DFT results

| Compound | System | Functional | Remark | Result |
|---|---|---|---|---|
| α-cristobalite SiO2(101) with 4.9 single silanols per nm² | etch step (*O)3Sn(OH) + HF(g) + H2O(g) → (*O)3SnF + H2O(g) + H2O(g) (HF replacing OH, with H2O as the proton's relay; Sn in place of the reacting Si atom), 1.63 nm² cell | HSE06-D3(BJ)//r2SCAN+rVV10 | r2SCAN+rVV10 missed its lab check on barriers; a barrierless path may exist; a higher saddle may lie on the way; the saddle covers only a later part of the step; the saddle covers only part of the step | energy barrier for the back reaction from the adsorbed product complex 0.13 eV |
| dimer-reconstructed Si(100)-(2×1) surface with each dimer atom capped by one Cl | etch step Cl2(g) → Cl (near the surface, with no covalent bond to it) + Cl (on a further Si), with none of the surface's bonds parted (the first reaction of Cl2 near the Si-Ge back bond of (*Ge)SiCl3; once the site has reacted with 2 Cl2; Ge in place of two of the site's Si neighbours), periodic surface cell, 1.18 nm² in area | rev-vdW-DF2//r2SCAN+rVV10 | r2SCAN+rVV10 missed its lab check on barriers; a higher saddle may lie on the way; another bond may react more easily; includes the strain of a crowded layer; the product is barely a minimum | Ea,rev -0.03 eV |